wurtzite-derived cadmium germanium nitride, face: (0 1 0) / a search for surface states (r2SCAN) (remark: may differ on a face or cut of like energy) / calculated energy gap at the crystal face 1.26 eV
Ag2ZnGeTe4 in I-4, face: (1 0 2) / a search for surface states (r2SCAN+rVV10) (remark: a narrow gap among heavy atoms, without spin-orbit coupling) / calculated energy gap at the crystal face 0.43 eV
monticellite (calcium magnesium orthosilicate) in Pnma, face: (1 2 1) / a search for surface states (r2SCAN) (remark: may differ on a face or cut of like energy) / calculated energy gap at the crystal face 3.49 eV
orthorhombic LaYO3 in Pnma, face: (1 2 1), atoms: as cut / a search for surface states (r2SCAN) / calculated energy gap at the crystal face 2.39 eV